Calculated properties

NaBO2 (space group R-3c); r2SCAN; E(VB) − E(VB−1) 0.19 eV
Rh3Sn2Ge (space group Cmcm); r2SCAN; stiffness coefficient c11 213 GPa; stiffness coefficient c12 139 GPa; stiffness coefficient c13 105 GPa; stiffness coefficient c22 192 GPa; stiffness coefficient c23 124 GPa; stiffness coefficient c33 291 GPa
YRh2Au (space group P4/mmm); r2SCAN; R(450 nm) 52 %; R(550 nm) 47 %; R(633 nm) 49 %; R(650 nm) 49 %
CaPdAu2Ga4 (space group R-3m); r2SCAN; electronic density of states at the Fermi level N(EF) 0.38 per eV per atom
CsRh(HF2)F4 (space group P-1); HSE06; magnitude of the largest Rh magnetic moment within atomic spheres 0.59 μ_B
Mg2Au4Al3 (space group Cmce); r2SCAN; DOS at EF with SOC 0.29 per eV per atom
Bi2Sn3Te6 (space group R3m); r2SCAN+rVV10; 5s-projected electron count per Te site in the occupied bands 1.8; mean energy of the filled tellurium 5s states measured from the Fermi level -11.66 eV; 5p-projected electron count per Te site in the occupied bands 4.3; mean energy of the filled tellurium 5p states measured from the Fermi level -3.21 eV
LaScGe3 (space group P6_3/mmc); r2SCAN; electronic density of states at the Fermi level N(EF) 0.51 per eV per atom
Ba2HfTiS6 (space group R-3m); r2SCAN; calculated density 4.77 g/cm³
C16H14N2O10 (space group P-1); r2SCAN+rVV10; distance between the nearest hydrogen and oxygen atoms 0.97 Å; distance between the nearest carbon and hydrogen atoms 1.08 Å; distance between the nearest carbon and oxygen atoms 1.23 Å; nearest-neighbour N–N distance 1.25 Å; nearest-neighbour C–C distance 1.38 Å
Ir2ZnAl8 (space group C2/m); r2SCAN; number of electrons outside the atoms per formula unit 0.58
Fr4HBr3 (space group Cmmm); r2SCAN + SOC; spin-orbit-induced spin splitting in the valence band 0.00 meV; spin-splitting parameter α of the valence band 0.00 eV Å; CB spin splitting 0.00 meV; spin-splitting parameter α of the conduction band 0.00 eV Å
CdGaBrCl4 (space group C2/m); r2SCAN+rVV10; electric field gradient Vzz at Br -30.5 ×10²¹ V/m²; asymmetry parameter η of the Br EFG tensor 0.06; abs(CQ) for Br 228 MHz; max. NQR freq. (Br) 114 MHz
FeBe4Al (space group F-43m); r2SCAN; number of electrons outside the atoms per formula unit 4.57
BiScSe3 (space group P2_1/m); r2SCAN+rVV10 shifted to the HSE06 gap; long-wavelength refractive index 3.16; high-frequency dielectric constant 10.0; refractive index at 589 nm 3.82; birefringence Δn at long wavelengths 0.201; double refraction for 589 nm light 0.400; optical absorption edge at 1 μm⁻¹ (direct transitions only) 2.02 eV
BaSrPt2Sn4 (space group Amm2); r2SCAN; electric field gradient Vzz at Ba -9.43 ×10²¹ V/m²; asymmetry parameter η of the Ba EFG tensor 0.91; abs(CQ) for Ba 53.8 MHz; max. NQR freq. (Ba) 30.4 MHz; electric field gradient Vzz at Sr -4.32 ×10²¹ V/m²; asymmetry parameter η of the Sr EFG tensor 0.97